Computed values

## Hg5W18O54 in P31m, no. 157
HSE results
theoretical band gap with SOC: 0.81 eV
ρ: 7.86 g cm⁻³
formation energy with respect to competing phases: 42 meV per atom

## Pb3CdZn2O6(OH)6 in P2_1/c, no. 14
HSE results
theoretical band gap with SOC: 1.73 eV